Computed values

TaTiAlN4 in No. 26; DFT (r2SCAN); density 7.62 g/cm³; energy above competing phases 199 meV/atom; cohesive energy 6.38 eV/atom; states at Fermi level 0.01 per eV per atom
RuSnPd2Te6 in No. 62; r2SCAN+rVV10; density 8.10 g/cm³; energy above competing phases 53 meV/atom; cohesive energy 3.73 eV/atom; states at Fermi level 0.32 per eV per atom
InNiO3 in No. 63; r2SCAN+U; density 6.55 g/cm³; energy above competing phases 118 meV/atom; states at Fermi level 0.04 per eV per atom
Fe6Mn2Ta in No. 141; DFT (r2SCAN); density 9.01 g/cm³; cohesive energy 4.72 eV/atom; states at Fermi level 0.49 per eV per atom
Sn3GeTe4 in Cm; r2SCAN+rVV10; density 6.33 g/cm³; energy above competing phases 13 meV/atom; cohesive energy 3.28 eV/atom; states at Fermi level 0.01 per eV per atom
VMn2S4 in No. 74; r2SCAN+rVV10; density 3.70 g/cm³; energy above competing phases 23 meV/atom; cohesive energy 4.52 eV/atom; states at Fermi level 0.40 per eV per atom
BeZn2Te3 in No. 144; r2SCAN+rVV10; density 5.52 g/cm³; energy above competing phases 8 meV/atom; cohesive energy 2.95 eV/atom
W6B in No. 12; DFT (r2SCAN); density 18.34 g/cm³; energy above competing phases 38 meV/atom; cohesive energy 7.79 eV/atom; states at Fermi level 0.40 per eV per atom
ScSbS3 in No. 12; r2SCAN+rVV10; density 3.69 g/cm³; energy above competing phases 36 meV/atom; cohesive energy 4.48 eV/atom
BiSr3O5 in No. 11; DFT (r2SCAN); density 5.91 g/cm³; energy above competing phases 41 meV/atom; cohesive energy 4.84 eV/atom
NiPdAu3 in Cm; DFT (PBEsol); density 16.49 g/cm³; energy above competing phases 76 meV/atom; states at Fermi level 0.55 per eV per atom
ZrCr2MgTe5 in No. 12; r2SCAN+rVV10; density 6.09 g/cm³; energy above competing phases 51 meV/atom; cohesive energy 3.80 eV/atom; states at Fermi level 0.43 per eV per atom
Bi2SbTe5 in No. 12; r2SCAN+rVV10; density 7.12 g/cm³; energy above competing phases 16 meV/atom; cohesive energy 2.74 eV/atom; states at Fermi level 0.04 per eV per atom
ZrGaSi2 in Pmma; DFT (r2SCAN); density 4.99 g/cm³; energy above competing phases 68 meV/atom; cohesive energy 4.90 eV/atom; states at Fermi level 0.34 per eV per atom
CrMg5As4 in No. 6; r2SCAN+rVV10; density 3.82 g/cm³; cohesive energy 3.12 eV/atom; states at Fermi level 0.224 per eV per atom
Co3V5Y in No. 139; DFT (r2SCAN); density 6.76 g/cm³; energy above competing phases 111 meV/atom; cohesive energy 4.67 eV/atom; states at Fermi level 0.84 per eV per atom
TaRhCu in Pnma; DFT (r2SCAN); density 13.23 g/cm³; energy above competing phases 6 meV/atom; cohesive energy 6.12 eV/atom; states at Fermi level 0.29 per eV per atom
Ca4O3 in Pmmn; DFT (r2SCAN); density 2.86 g/cm³; energy above competing phases 44 meV/atom; cohesive energy 5.12 eV/atom; states at Fermi level 0.13 per eV per atom
NiAcO3 in No. 221, without spin polarization; DFT (r2SCAN); density 9.49 g/cm³; cohesive energy 5.79 eV/atom; states at Fermi level 0.236 per eV per atom
SnGe7P16 in No. 10; DFT (r2SCAN); density 3.37 g/cm³; cohesive energy 3.52 eV/atom
SbTe5 in No. 10; optB86b-vdW; density 6.60 g/cm³; energy above competing phases 42 meV/atom; states at Fermi level 0.50 per eV per atom
Sc2Ge in P4/nmm; DFT (r2SCAN); density 4.36 g/cm³; energy above competing phases 57 meV/atom; cohesive energy 4.74 eV/atom; states at Fermi level 0.55 per eV per atom
Al(N3)3 in I-4; DFT (r2SCAN); density 1.19 g/cm³; energy above competing phases 659 meV/atom; cohesive energy 4.35 eV/atom
W4Ta2Hf in No. 166; DFT (r2SCAN); density 16.94 g/cm³; energy above competing phases 71 meV/atom; cohesive energy 7.80 eV/atom; states at Fermi level 0.41 per eV per atom
FeLaGeSi in No. 63; DFT (r2SCAN); density 6.30 g/cm³; energy above competing phases 81 meV/atom; cohesive energy 4.83 eV/atom; states at Fermi level 0.32 per eV per atom
AlGe in No. 123; DFT (r2SCAN); density 4.32 g/cm³; energy above competing phases 317 meV/atom; cohesive energy 3.42 eV/atom; states at Fermi level 0.45 per eV per atom
NbNi3P3 in Cmcm; r2SCAN+rVV10; density 6.91 g/cm³; energy above competing phases 163 meV/atom; cohesive energy 5.14 eV/atom; states at Fermi level 0.41 per eV per atom
Sr2YGaO5 in C2/m, no spin; r2SCAN+U; density 5.39 g/cm³
NiAs-type BaO in P63/mmc; DFT (r2SCAN); density 6.20 g/cm³; energy above competing phases 15 meV/atom; cohesive energy 5.18 eV/atom; vs expt.: BaO (Fm-3m): cohesive energy 235 kcal/mol (six-coordinate structure); BaO (halite type, Fm-3m): density 6.02 g/cm³
Ga4Cu7Sb8 in No. 143, without spin polarization; r2SCAN+rVV10; density 6.60 g/cm³; cohesive energy 3.35 eV/atom; states at Fermi level 0.328 per eV per atom
NbSnO3 in No. 2, without spin polarization; r2SCAN+rVV10; density 5.96 g/cm³; cohesive energy 6.09 eV/atom; states at Fermi level 0.081 per eV per atom
Ti2MgCN2 in No. 164; DFT (r2SCAN); density 4.47 g/cm³; energy above competing phases 17 meV/atom; cohesive energy 6.08 eV/atom; states at Fermi level 0.04 per eV per atom